Calculated properties

Formula; Space group; System; Method; Result
orthorhombic PdAg; Pmmn, #59; -; MS1; average Fermi velocity 4.008 10⁵ m/s
trigonal CsRbMgCrH6; P3m1, #156; FM ordering; PBEsol+SOC; net magnetization 0.2 μB/atom
rhombohedral ScSb3Se6; R3m, #160; R3m atomic arrangement with 17% mixed pairs; HSE06; calculated energy band gap 0.7 eV
monoclinic Zr2Au4Cd3; C2/m, #12; -; r2SCAN; average volume per atom 19 Å3/atom